Calculated properties

In5RuCe in P4/mmm, #123; r2SCAN meta-GGA; magnetic moment 0.00 μB per atom
PuScLi2O6 in R3, #146; r2SCAN+U; magnetic moment 0.00 μB per atom